{"formula": "Nb₂LaAgO₇", "sg": "I4̄m2", "case": "at 2.5 GPa", "xc": "PBEsol", "unit-cell parameter a [angstrom]": 3.863, "length of lattice vector c [angstrom]": 20.80, "mass density [g/cc]": 5.827, "average distance from each atom to its closest neighbor [angstrom]": 2.018}
{"formula": "LiNa₄H₅", "sg": "I4/mmm", "xc": "PBE", "calculated E_g [eV]": 3.6}
{"formula": "GeBiGaSe₄", "sg": "I4̄m2", "xc": "SevenNet-l3i5 (machine-learned potential)", "average volume per atom [Å^3/atom]": 25}
{"formula": "wurtzite CdSe", "sg": "P63mc", "xc": "PET-OMAD-S (machine-learned potential)", "lowest ω_opt(Γ) (< 0 if imaginary) [cm^-1]": 31.89}